DFT results

RhNiCuIn in F-43m was studied in hybrid DFT (HSE06), where its lowest ω_opt(Γ) (< 0 if imaginary) equals 168.2 cm^-1. BAl3N2P2 in P3m1 was studied in hybrid DFT (HSE06), where its lowest ω_opt(Γ) (< 0 if imaginary) equals -393.2 cm^-1.